Simulation summary

* transfer of one oxygen atom from HCHO* to the surface, leaving CH2*, on Ru(0001) initially covered with 1.9 EtCp groups/nm², cell cross-section 1.59 nm^2: RPBE//rev-vdW-DF2 (remark: any barrier to entering the layer is left out) transition-state energy relative to the gas-phase reactant 0.80 eV
* loss of one Br atom from adsorbed MoO2Br2 to the Mo(110) surface, leaving MoO2Br* and Br*, at a hydrogen precoverage of 5.3 atoms per nm², cell cross-section 1.12 nm^2: r2SCAN+rVV10//rev-vdW-DF2 (remark: the same calculation in rev-vdW-DF2 missed its lab check on clean surfaces' barriers) transition-state energy relative to the gas-phase reactant -5.48 eV, coverage-induced shift of the transition-state energy from its clean-surface value, both relative to the gas phase 0.27 eV